We ran B2GP-PLYP-D3(BJ)//ωB97X-D3(BJ) on the gas-phase dissociative ionization e⁻ + IrI → Ir⁺ + I + 2 e⁻ (remark: not checked against measurements; includes a large, rough spin-orbit shift; a ground state's spin is unsure) and found that its thermodynamic threshold (T = 0 K) is 11.42 eV. When the gas-phase dissociative ionization e⁻ + InMe(OMe)2 → In(OMe)2 + CH3⁺ + 2 e⁻ is calculated with CCSD(T)//ωB97X-D3(BJ) (remark: not checked against measurements), the thermodynamic threshold (T = 0 K) is 12.47 eV. We ran B2GP-PLYP-D3(BJ)//ωB97X-D3(BJ) on Br⁺ fragment ion production via e⁻ + MoCl2Br3 → MoCl2Br2 + Br⁺ + 2e⁻ in the gas phase (remark: not checked against measurements) and found that its thermodynamic threshold (T = 0 K) is 13.18 eV. When the gas-phase dissociative electron attachment e⁻ + SnCl(OEt) → SnCl + OEt⁻ is calculated with B2GP-PLYP-D3(BJ)//ωB97X-D3(BJ) (remark: not checked against measurements), the thermodynamic threshold (T = 0 K) is 1.91 eV. We ran r2SCAN-D4//ωB97X-D3(BJ) on the gas-phase dissociative electron attachment e⁻ + Si2HCl5 → SiCl3SiHCl + Cl⁻ (parent molecule: pentachlorodisilane) (remark: not checked against measurements) and found that its thermodynamic threshold (T = 0 K) is 0.91 eV. When the gas-phase dissociative ionization e⁻ + MoCp2F2 → MoCpF2 + Cp⁺ + 2 e⁻ is calculated with ωB97M-V//ωB97X-D3(BJ) (remark: not checked against measurements; a ground state's spin is unsure), the thermodynamic threshold (T = 0 K) is 10.81 eV. When O atom elimination from WOCl3 upon gas-phase electron capture to leave the WCl3⁻ anion is calculated with ωB97M-V//ωB97X-D3(BJ) (remark: not checked against measurements), the thermodynamic threshold (T = 0 K) is 5.02 eV. When the gas-phase dissociative electron attachment e⁻ + Ir(NMe2)2 → Ir(NMe2) + NMe2⁻ is calculated with B2GP-PLYP-D3(BJ)//ωB97X-D3(BJ) (remark: not checked against measurements), the thermodynamic threshold (T = 0 K) is 3.07 eV. When I⁺ fragment ion production via e⁻ + SnBr2I → SnBr2 + I⁺ + 2e⁻ in the gas phase is calculated with PBE0-D3(BJ)//ωB97X-D3(BJ) (remark: not checked against measurements), the thermodynamic threshold (T = 0 K) is 11.36 eV. When the gas-phase dissociative electron attachment e⁻ + RuCp2 → RuCp + Cp⁻ is calculated with r2SCAN-D4//ωB97X-D3(BJ) (remark: not checked against measurements), the thermodynamic threshold (T = 0 K) is 4.17 eV. When the gas-phase dissociative ionization e⁻ + n-C4H10 → CH3CHCH2CH3 + H⁺ + 2 e⁻ (parent molecule: butane) is calculated with PBE0-D3(BJ)//ωB97X-D3(BJ), the thermodynamic threshold (T = 0 K) is 17.61 eV. When dissociative electron ionisation of isolated Ir(CO) (products: Ir⁺, CO, 2 e⁻) is calculated with CCSD(T)//ωB97X-D3(BJ) (remark: not checked against measurements; a large triples correction; a ground state's spin is unsure), the thermodynamic threshold (T = 0 K) is 11.37 eV.